Computed values

- tetragonal P42/nmc Hf₀.₅Zr₀.₅O₂, polar-phase (101) in-plane lattice, ε_∥ = -3%, this phase in its lowest-energy epitaxial orientation, single quasirandom Hf₁₆Zr₁₆O₆₄ supercell: LDA (remark: the same calculation in r2SCAN+rVV10 missed its lab check; functionals disagree widely) tr(ε^S)/3 (static, relative) 34.1, static ε_zz at fixed strain, z along the film normal and the fourfold axis at about 45° to z 37.9, lowest principal static κ at fixed strain 18.3, ε_2^S (static, ε_1^S ≤ ε_2^S ≤ ε_3^S, principal values) 35.5, largest principal low-frequency dielectric constant, clamped (fixed strain) 48.6
- monoclinic (P21/c) Hf0.5Zr0.5O2 with Be on 3.12% of the cation sites and compensating vacancies on 1.56% of the O sites, clamped to the polar phase's (001) plane at +2% biaxial strain, in its own lowest orientation, one quasi-random Zr16Hf15BeO63 cell: r²SCAN (remark: not checked against measurements) tr(ε^S)/3 (static, relative) 18.5, static out-of-plane κ at fixed strain, long and twofold axes in the film plane 20.7, average ion-clamped dielectric constant ε_∞ 4.62, lowest principal static κ at fixed strain 15.6, ε_2^S (static, ε_1^S ≤ ε_2^S ≤ ε_3^S, principal values) 19.1, largest principal low-frequency dielectric constant, clamped (fixed strain) 20.7
- HfO₂ in the tetragonal P42/nmc phase with 18.8% germanium substitution on the cation sublattice, fully relaxed, single Hf₂₆Ge₆O₆₄ SQS: HSE06 (remark: the same calculation in r2SCAN+rVV10 missed its lab check; the tetragonal cell is distorted, and is tetragonal only on average) tr(ε^S)/3 (static, relative) 23.0, lowest principal static κ at fixed strain 16.4, ε_2^S (static, ε_1^S ≤ ε_2^S ≤ ε_3^S, principal values) 22.5, largest principal low-frequency dielectric constant, clamped (fixed strain) 30.2
- Pca2₁ Hf₀.₅Zr₀.₅O₂ with 9.38% Be on cation sites, compensated by vacancies on 4.69% of O sites, fully relaxed, single Zr₁₅Hf₁₄Be₃O₆₁ SQS: LDA tr(ε^S)/3 (static, relative) 21.2, static dielectric constant for E ∥ a (long axis), clamped cell 19.7, static dielectric tensor component ε_22 at constant strain 21.5, ε_33^S (static, polar axis c) 22.3
- ZrO₂:Gd,Ta (3.12 and 3.12 cat%, respectively) in the monoclinic P21/c phase, fully relaxed, single Zr₃₀GdTaO₆₄ SQS: r²SCAN+rVV10 tr(ε^S)/3 (static, relative) 20.1, lowest principal static κ at fixed strain 16.2, ε_2^S (static, ε_1^S ≤ ε_2^S ≤ ε_3^S, principal values) 21.1, largest principal low-frequency dielectric constant, clamped (fixed strain) 22.9
- monoclinic (P21/c) HfO2 with Ta on 12.5% of the cation sites and N on 6.25% of the anion sites, stress-free, one quasi-random Hf28Ta4O60N4 cell: r²SCAN tr(ε^S)/3 (static, relative) 19.2, lowest principal static κ at fixed strain 15.6, ε_2^S (static, ε_1^S ≤ ε_2^S ≤ ε_3^S, principal values) 20.7, largest principal low-frequency dielectric constant, clamped (fixed strain) 21.4
- tetragonal P42/nmc phase of Hf₀.₇₅Zr₀.₂₅O₂ with 4.69% of the O sublattice left vacant without charge compensation, fully relaxed, single Hf₂₄Zr₈O₆₁ SQS: HSE06 (remark: the same calculation in r2SCAN+rVV10 missed its lab check; functionals disagree widely) tr(ε^S)/3 (static, relative) 74.9, lowest principal static κ at fixed strain 18.0, ε_2^S (static, ε_1^S ≤ ε_2^S ≤ ε_3^S, principal values) 98.9, largest principal low-frequency dielectric constant, clamped (fixed strain) 107.9
- zirconium-substituted P21/c HfO₂ (25% of cation sites) with the dopants filling adjacent cation planes in turn, the planes stacked along the polar phase's b axis, Hf₂₄Zr₈O₆₄ supercell, cell shape and volume relaxed to zero stress: LDA tr(ε^S)/3 (static, relative) 18.0, lowest principal static κ at fixed strain 14.6, ε_2^S (static, ε_1^S ≤ ε_2^S ≤ ε_3^S, principal values) 18.6, largest principal low-frequency dielectric constant, clamped (fixed strain) 20.6
- iron-doped ZrO₂, monoclinic P21/c polymorph, 18.8% cation-site substitution, 4.69% of O sites vacant as compensation, fully relaxed, single Zr₂₆Fe₆O₆₁ SQS: HSE06 (remark: an electronic state is unsure) tr(ε^S)/3 (static, relative) 19.2, lowest principal static κ at fixed strain 17.0, ε_2^S (static, ε_1^S ≤ ε_2^S ≤ ε_3^S, principal values) 20.1, largest principal low-frequency dielectric constant, clamped (fixed strain) 20.5
- ZrO₂ in the tetragonal P42/nmc structure with La replacing 6.25% of the cations, charge-balanced by vacancies on 1.56% of the O sites, polar-phase (001) in-plane lattice, ε_∥ = 0%, this phase in its lowest-energy epitaxial orientation, single quasirandom Zr₃₀La₂O₆₃ supercell: r²SCAN (remark: the same calculation in r2SCAN+rVV10 missed its lab check; functionals disagree widely) tr(ε^S)/3 (static, relative) 79.5, static relative permittivity perpendicular to the film plane, strain held fixed, 4-fold axis lying in the plane 95.6, lowest principal static κ at fixed strain 20.1, ε_2^S (static, ε_1^S ≤ ε_2^S ≤ ε_3^S, principal values) 73.9, largest principal low-frequency dielectric constant, clamped (fixed strain) 144.6
- Pca2₁ Hf₀.₅Zr₀.₅O₂ with 6.25% Sc on cation sites, compensated by vacancies on 1.56% of O sites, (001) epitaxial film, +2% biaxial strain, alloy modeled by one Hf₁₅Zr₁₅Sc₂O₆₃ SQS: r²SCAN (remark: not checked against measurements) tr(ε^S)/3 (static, relative) 25.9, film k value (static, out-of-plane, fixed strain) 27.0, average ion-clamped dielectric constant ε_∞ 4.81, static dielectric constant for E ∥ a (long axis), clamped cell 21.4, static dielectric tensor component ε_22 at constant strain 29.1, ε_33^S (static, polar axis c) 27.0
- Pca2₁ HfO₂ with 6.25% In on cation sites, compensated by vacancies on 1.56% of O sites, (001) epitaxial film, 0% biaxial strain, alloy modeled by one Hf₃₀In₂O₆₃ SQS: r²SCAN (remark: not checked against measurements) tr(ε^S)/3 (static, relative) 21.2, film k value (static, out-of-plane, fixed strain) 22.2, average ion-clamped dielectric constant ε_∞ 4.67, static dielectric constant for E ∥ a (long axis), clamped cell 18.8, static dielectric tensor component ε_22 at constant strain 22.8, ε_33^S (static, polar axis c) 22.2